DFT results

* hexagonal Ga1 N2 Y3 (P6<sub>3</sub>/mmc, No. 194): LDA shear elastic modulus 71 GPa, Young modulus 178 GPa
* monoclinic strontium dialuminate (SrAl<sub>4</sub>O<sub>7</sub>) (C2/c, No. 15): r²SCAN shear elastic modulus 53 GPa, Young modulus 137 GPa
* monoclinic Ca7 Cu16 Mo1 S16 (C2/m, No. 12): r²SCAN shear elastic modulus 36 GPa, Young modulus 94 GPa
* AgPtSbS2 (Cmc21): r²SCAN shear elastic modulus 18 GPa, Young modulus 51 GPa
* tetragonal Eu2 Na1 Zn1 (P4/mmm, No. 123): r2SCAN+rVV10 shear elastic modulus 12 GPa, Young modulus 30 GPa
* trigonal Ba8 Nb7 O24 (P3m1, No. 156): r²SCAN shear elastic modulus 58 GPa
* tetragonal Cs2 F4 Zn1 (I4/mmm, No. 139): r2SCAN+rVV10 shear elastic modulus 17 GPa, Young modulus 45 GPa
* L12 AgAu3 (Pm-3m): r²SCAN shear elastic modulus 20 GPa, Young modulus 58 GPa
* tetragonal Ga3 Ti5 (I4/mcm, No. 140): r²SCAN shear elastic modulus 75 GPa, Young modulus 186 GPa
* CdZn4Se4S (I-4): r2SCAN+rVV10 shear elastic modulus 27 GPa, Young modulus 71 GPa
* rhombohedral B2 Hf1 O6 Sr1 (R-3, No. 148): r²SCAN shear elastic modulus 51 GPa, Young modulus 132 GPa
* TiCoB3 (Cmcm): r²SCAN shear elastic modulus 228 GPa, Young modulus 538 GPa